Compound & Symmetry & Case & Method & Remark & Result \\
\hline
TiSi₂ & #70 & randomly distributed Ti vacancies, concentration 9% on the titanium sublattice, 2.9 per 100 sites overall, frozen ions, orientationally averaged & r²SCAN + Kubo-Greenwood on PBEsol geometries & not checked against measurements & residual resistivity ρ_0 75.7 micro-ohm cm; residual electrical resistivity normalized by defect concentration 26 μΩ cm per % of sites \\
gaseous AlCl(NEtMe) & - & name: chloro(ethylmethylamido)aluminium & PBE0-D3(BJ)//ωB97X-D3(BJ) & not checked against measurements & IP_vert 7.91 eV; adiabatic ionization energy (rearranged cation) 6.63 eV; vertical electron affinity EA_v 1.05 eV; adiabatic EA 1.64 eV; first VDE of the corresponding monoanion 2.10 eV \\
monoclinic HfO₂(010) slab contacted on both sides by TiN(001), with a surplus of 7.5 O atoms nm⁻² & - & O atom (bonded to 1 Ti at 1.93 Å and 2 Hf at 2.04 to 2.08 Å; 2.1 Å into the monoclinic HfO2(010) from the electrode's outer plane) in a stack & LAK ΔSCF on r²SCAN geometries & atoms' shifts narrowly missed their lab check; one small model of the interface; the oxide's binding energies are probably too high & O 1s core-electron binding energy (CEBE) from the Fermi level, with one-line calibration to experiment 529.91 eV \\
aqueous GeH(GeH₃)(SiH₃)-SiH₃ + HF₂⁻ reaction (Ge–Si cleavage, SiGe cluster model) & - & direct reaction in 1 M etchant without forming an adduct, 3 extra explicit solvent waters & ωB97M-V/SMD//B3LYP-D4 & this method missed its lab check; ωB97M-V's barriers for Ge and SiGe are far above those from measured etch rates & gas-phase ΔE_el part of the activation Gibbs energy at 25 °C 81.2 kJ/mol; solvation part of ΔG_act (continuum model, T = 25 °C) 44.6 kJ/mol; zero-point energy contribution to the Gibbs free energy of activation at 25 °C -8.0 kJ/mol; thermal correction to ΔH‡ at 25 °C (ZPE not included) 5.2 kJ/mol; entropic contribution (−TΔS‡) to the Gibbs free energy of activation at 25 °C 44.3 kJ/mol \\
the gas-phase dissociation MoCl(CO)5 → MoCl(CO)4 + CO & - & - & PBE0-D3(BJ)//ωB97X-D3(BJ) & not checked against measurements & bond dissociation energy at 0 K 1.20 eV \\
gas-phase reaction AlH2(EtCp) → AlH + EtCpH & - & EtCpH: 1-ethylcyclopentadiene & RPBE//PBE0-D3(BJ) & the same calculation in ωB97M-V missed its lab check on main-group barriers; a bond opens before this saddle, over an unknown barrier & activation enthalpy at 298 K (one step) 174.5 kJ/mol \\
[Pb(OH)(H₂O)₄]⁺ cation in water & - & roughly square pyramidal, singlet & B3LYP-D4/C-PCM with no outer waters & - & d(O–H) of the most positively charged hydrogen 0.971 Å; zero-point energy correction 276.2 kJ/mol; lead coordination number (CN) 5 \\
amorphous MoO3 with 4.1 OH per nm² (a model of molybdenum's native oxide) & - & butanethiol adsorbed, 1.46 nm² cell & transition-state theory on r²SCAN+rVV10 & not checked against measurements; one patch of a glass that a learned potential made & Arrhenius E_a for molecular desorption at 250 °C 0.78 eV; log10 of the desorption prefactor of the molecularly adsorbed species in s⁻¹ at 250 °C 17.7; lg(k_des/s⁻¹), molecular desorption, T = 150 °C 8.4; lg(k_des/s⁻¹), molecular desorption, T = 250 °C 10.2; lg(k_des/s⁻¹), molecular desorption, T = 350 °C 11.4; lg(k_des/s⁻¹), molecular desorption, T = 450 °C 12.2 \\
wurtzite AlN with Ca on 16.7% of the cation sites and V on 8.33% of the cation sites & - & stress-free, one quasi-random Al36Ca8V4N48 cell & DFT-r2SCAN & the same calculation in r2SCAN+rVV10 missed its lab check & optical dielectric constant normal to the c-axis 5.14; extraordinary component of the high-frequency dielectric tensor, E ∥ c 5.27 \\
In₂O₃ (amorphous) & - & O atom (bonded to 3 In; 2.65 Å from the defect) at an O vacancy (charge 0; the missing O was bonded to 3 In; nearest metals In at 1.9 Å, In at 2.4 Å, In at 3.1 Å, In at 3.7 Å and In at 3.8 Å) & HSE06 on r²SCAN geometries & such values missed their lab check; a learned potential made the glass; the structure isn't a minimum in HSE06; it may ionize in a larger cell; includes a lasting rearrangement of the glass & ¹⁷O NMR quadrupolar coupling parameter C_Q 4.09 MHz \\
HfO₂:Gd (Pca2₁, 6.25% cation-site substitution, 1.56% of O sites vacant for charge balance) & - & σ = 0, single SQS configuration, Hf₃₀Gd₂O₆₃ & DFT-r2SCAN & - & mean static dielectric constant at fixed strain 21.9; static dielectric tensor component ε_11 at fixed strain, with 1 along the long axis a 19.3; clamped static relative permittivity along b 23.4; static k value along the polar c axis at fixed strain 23.1 \\
gaseous B(iBu)3 & - & - & PBE0-D3(BJ) & - & R(B-C), central atom-ligand 1.576 Å; q_IAO of the central B 0.35 e; q_Bader(B), central atom 1.98 e \\
a-SiO₂ slab with 4.1 surface OH per nm² & - & reaction [C2H3O2]* + RuCp2 → C5H5* + [C2H3O2]Ru(C5H5) (RuCp2 = bis(cyclopentadienyl)ruthenium) at a full inhibitor layer of acetic acid (bound by AcOH + OH* → C2H3O2* + H2O; 3.4 per nm²), 1.45 nm² periodic slab model & r²SCAN+rVV10 & not checked against measurements; one patch of a glass that a learned potential made; the separated products may be too high; the slab has a lower form & E(separated products) − E(separated reactants) 2.72 eV \\
gas-phase reaction Rh(allyl)3 → Rh(allyl)2 + allyl & - & - & PBE0-D3(BJ) & - & shortest Rh-C distance to the leaving group in the reactant geometry 2.159 Å; max. Rh-C bond length, leaving ligand in reactant 2.214 Å; overall Wiberg-Mayer bond order between the leaving ligand and the rest of the complex 1.09; net Bader charge on the leaving group in the reactant -0.16 e; electronic bond dissociation energy without fragment relaxation 319 kJ/mol \\
CCO* → CO* + C* on W(110) & - & - & r²SCAN+rVV10//rev-vdW-DF2 & not checked against measurements & Δ_rE for separately adsorbed species -0.43 eV \\
O at an interstitial site in amorphous In-Zn oxide (In:Zn = 2:1 at. ratio) & - & at a site where it rests at charge 0 as a peroxide ion, with O bonded to In at 2.21 Å, In at 2.27 Å, In at 2.27 Å, and O bonded to In at 2.09 Å, In at 2.36 Å, In at 2.64 Å & DFT-HSE06 & a learned potential made the glass; not checked against measurements, and a related check on crystals missed; one site in one model & trap level E_t − E_v (0/2-) 1.25 eV \\
Si(100)-(2×1) with 0.5 ML OH and 0.5 ML H (one of each on every dimer, OH all on one side of the row) & - & band of the symmetric C-H stretch of CH3 bonded to C (3 modes per cell) at the reacting site after the step O-H* + Hf(NEtMe)4 → O-Hf(NEtMe)3* + HNEtMe, slab model with a cell area of 1.2 nm² & DFT-PBEsol & the product may have lower forms & harmonic vibrational frequency (intensity-weighted average) 2948 cm-1 \\
gas-phase dissociative ionization e⁻ + InH2(NHMe) → InH(NHMe)⁺ + H + 2 e⁻ & - & - & CCSD(T)//ωB97X-D3(BJ) & not checked against measurements & thermochemical threshold at 0 K 9.62 eV \\
the gas-phase reaction NiBr2 + SiH4 → NiHBr + SiH3Br & - & - & PBE0-D3(BJ) & not checked against measurements; the saddle lies below the separated products; oxidative addition wasn't searched & ΔH‡ (298 K), one step, relative to separated reactants 49.6 kJ/mol; ΔS_act at 298 K, 1 bar (one step, reactants at infinite separation) -109 J/(mol K) \\
In-Ga-Zn oxide (amorphous, 10:1:1 metal atomic ratio) & - & O atom (neighbours In at 2.08 Å (which has 5 O), In at 2.19 Å (5 O), In at 2.21 Å (5 O), In at 2.27 Å (5 O)), quenched, defect-free, sample ID 1 & DFT-r2SCAN & not checked against measurements; a learned potential made the glass & initial-state contribution to the O 1s binding energy shift from the average over O atoms in the defect-free film 0.21 eV \\
β-Si₃N₄(0001) surface with 6.0 NH₂ and 6.0 NH groups per nm² & - & surface N atom (bonded to 2 H and Si, and to Hf of the adsorbate; donating an H bond to N; 0.1 Å above the adsorbate-free surface's top heavy atom; one of 2 alike) beside the adsorbed product of the step N-HfCl(NH2)2* + NH3 → N-Hf(NH2)3* + HCl (earlier: HfCl4 binds at N-H and loses Cl as HCl, then NH3 replaces the grafted group's Cl with NH2, releasing HCl (twice)), surface coverage 0.67 nm⁻² & PBEsol ΔSCF on r²SCAN+rVV10 geometries & its lab check passed, but had no case like this; the product may have lower forms & N 1s binding energy (referenced to the vacuum level of the adsorbate-free surface, calibrated to one measured line) 402.44 eV; N 1s chemical shift referenced to the substrate's own N 1s line 1.88 eV \\
the gas-phase reaction Ir(iPr-amd)(chd) + H2 → IrH(chd) + HiPr-amd & - & chd: 1,3-cyclohexadiene, iPr-amd: N,N'-diisopropylacetamidinato & transition-state theory on ωB97M(2)//PBE0-D3(BJ) & not checked against measurements; the saddle lies below the separated products; oxidative addition wasn't searched & log10 of the pseudo-first-order rate coefficient (s⁻¹) at 200 °C under 100 Pa of the co-reactant -8.1; log10 of the pseudo-first-order rate coefficient (s⁻¹) at 300 °C under 100 Pa of the co-reactant -4.8; log10 of the pseudo-first-order rate coefficient (s⁻¹) at 400 °C under 100 Pa of the co-reactant -2.4 \\
intact H₂ molecule in the interstitial space of amorphous In–Ga–Zn oxide (In/Ga/Zn = 1/1/4) & - & averaged over sites adjacent to voids, E_F at the CBM, relative to H₂ gas & DFT-HSE06 & a learned potential made the glass; not checked against measurements & formation energy of the 0 charge state without dissociation of H₂ 0.23 eV \\
Cu3Au-type PtCu₃ & - & (111)-oriented single crystal, current in the (111) plane at 90° to [10-1], completely diffuse boundary scattering at the surfaces & r²SCAN + a Boltzmann size-effect model & not checked against measurements; its bulk resistivity comes from a calculation that missed its lab check & thin-film resistivity at 295 K and 5 nm thickness 12.3 micro-ohm cm; thin-film resistivity at 295 K and 10 nm thickness 7.98 micro-ohm cm; thin-film resistivity at 295 K and 20 nm thickness 5.62 micro-ohm cm \\
bare TiN(100) versus amorphous SiO2 with 4.1 OH per nm² & - & initial uptake of (benzene)(1,3-cyclohexadiene)ruthenium after the inhibitor acetic acid (100 Pa; a layer with a one-molecule gap in each cell wherever it stays), precursor at 10 Pa & transition-state theory on optB88-vdW//r²SCAN+rVV10 (no better than guessing on published processes) & r2SCAN+rVV10 missed its lab check on sticking probabilities; first steps on ideal surfaces, not a film's selectivity; one patch of a glass that a learned potential made; the limits are for a further step that takes 1 s or no time; the slab has a lower form; this approach missed its lab check on selectivity; uptake on SiO2 is rough; uptake on TiN(100) is rough & lower end of the estimated range of log10 of the TiN(100) versus SiO₂ uptake-rate ratio at 150 °C 6.7; upper end of the estimated range of log10 of the TiN(100)-to-SiO₂ uptake rate ratio at 150 °C 18.8 \\
wurtzite Al₀.₇₅Sc₀.₂₅N co-doped with Ca (2.08% of cation sites) and Zr (2.08% of cation sites) & - & stress-free, one Al₃₄Sc₁₂ZrCaN₄₈ SQS, most favourable unconstrained ferroelectric reversal path identified in a cell of 48 f.u. & HSE06 on r²SCAN+rVV10 geometries & - & computed E_g (at the transition state) 4.01 eV \\
added Na atom in a-Ta₇₅Si₂₅ & - & inserted into the largest voids, then relaxed, average over sites & RPBE on r²SCAN geometries & the same calculation in r2SCAN missed its lab check; a learned potential made the glass; single hops understate the barrier to diffusion & smallest single-jump activation barrier 1.02 eV; solution energy at the saddle point of the lowest-barrier hop, relative to bulk Na 5.13 eV \\
P21/c monoclinic phase of HfO₂ with Sc dopants on 12.5% of cation sites and Ta co-dopants on 12.5% & - & σ = 0, single SQS configuration, Hf₂₄Sc₄Ta₄O₆₄ & DFT (LDA) & not checked against measurements & smallest of the three pseudocubic lattice parameters 5.024 Å; intermediate-length cell edge in the pseudocubic setting 5.121 Å; longest cell edge in the pseudocubic setting 5.190 Å \\
Ir(111), with a quarter layer of O in fcc hollows (2×2) & - & C atom (bonded to H and 2 C, and to Ir of the surface) of intact adsorbed MgCp2, coverage 0.98 per nm² & r²SCAN on r²SCAN+rVV10 geometries & partly dissociated, with a bond stretched by over 18% & net Bader charge of the carbon atom in the ground state -0.14 e; final-state Bader charge of C, including the core-hole charge -1.12 e; screening electrons gained by the adsorbate with the core hole (Bader count, which overstates charge transfer) 0.71 \\
aqueous-phase oxidation of Ga(OH)₂(H₂O)-SbH₂ (a model cluster for GaSb) with H₂O₂ at the Ga-Sb bond & - & reactants plus 3 explicit H2O, etchant conc. 1 M, multistep oxidative route & LC-ωPBE-D3(BJ)/SMD//B3LYP-D4 & this method missed its lab check; includes the metal's uptake of water; the metal may hold too few waters & Gibbs energy change ΔG for forming the prereaction complex from the separated reactants at 25 °C 0.0 kJ/mol; Gibbs free energy of the first transition state (Ga-O bond formation and H transfer) relative to the separated reactants at 25 °C 68.1 kJ/mol; ΔG(separated reactants → intermediate) at 25 °C, with the bond still intact and a new ligand other than water on the metal 3.5 kJ/mol; Gibbs energy of the second transition state relative to the separated reactants (Ga-O forms, Sb-O forms, Ga-Sb breaks and O-O breaks, 25 °C) 131.2 kJ/mol; ΔG of the product complex vs. separated reactants (25 °C) -347.9 kJ/mol \\
monoclinic ZrO₂ & #14 & complex of fluorine on the oxygen site and chlorine on the oxygen site, ground-state configuration in each charge state & DFT-r2SCAN & the supercell may bias an open shell's anisotropy; not checked against measurements & change in formation energy per unit tensile biaxial strain in the (001) plane for charge state +1 with the Fermi level at the valence band maximum -202 meV/%; formation energy change per unit tensile strain under [100] uniaxial stress, q = +1, E_F at the valence band maximum 15 meV/% \\
the gas-phase dissociative electron attachment e⁻ + CH2Br2 → CH2Br + Br⁻ & - & - & CCSD(T)//ωB97X-D3(BJ) & not checked against measurements & thermochemical threshold at 0 K -0.55 eV \\